Computed values

* Nb3Ni in Cmmm: DFT (r2SCAN) plasma frequency ωp 6.10 eV, root mean square (RMS) electron velocity on the Fermi surface 5.36 ×10⁵ m/s, resistivity–mean free path product (ρλ) 7.59 ×10⁻¹⁶ Ω m², min. plasma freq. 5.03 eV, Drude plasma energy (maximum over directions) 7.18 eV, product of resistivity and electron mean free path along the most favourable axis 5.33 ×10⁻¹⁶ Ω m²
* RbBBr4 in Cmcm: r²SCAN+rVV10 average Bader volume of Rb 28.5 Å³, average Bader volume of B 4.5 Å³, average Bader volume of Br 38.2 Å³